Calculated properties

When the Se_C defect in C (carbon) [Fd-3m, No. 227] (charge -1, spin 1/2, about Cs symmetry, nucleus: C with 3 C at 1.51 to 1.52 Å and 1 Se at 1.87 Å, 1.87 Å from the atom with the most spin, the lower in isotropic coupling's size of 2 such) is calculated with HSE06 (remark: this charge is never the stable one; probably depends on the cell's size), the isotropic ¹³C hyperfine coupling a is 131 MHz, the axial ¹³C hyperfine coupling b (A∥ = a + 2b) is 7.18 MHz, the net spin on the atom (in its Voronoi cell) is 0.079 electrons, the net s spin on the atom (in its PAW sphere) is 0.017 electrons and the net p spin on the atom (in its PAW sphere) is 0.039 electrons.
When a defect pair of a Cl substitutional on C and a vanadium substitutional on Si in 4H-silicon carbide (4H polytype, charge 0, spin 1, on the quasi-cubic site of C and the quasi-cubic site of Si, about Cs symmetry, nucleus: C with 4 Si at 1.87 to 1.89 Å, 4.04 Å from the atom with the most spin, mean of 4 alike) is calculated with DD-PBE0 on HSE06 geometries, the isotropic ¹³C hyperfine coupling a is 3.35 MHz, the axial ¹³C hyperfine coupling b (A∥ = a + 2b) is 0.50 MHz and the net spin on the atom (in its Voronoi cell) is 0.007 electrons.